Computed values

[rev-vdW-DF2] FeMnP2S6 [C2], 2D sheet, number of layers: 1: magnetization M = 0.8 Bohr magnetons per atom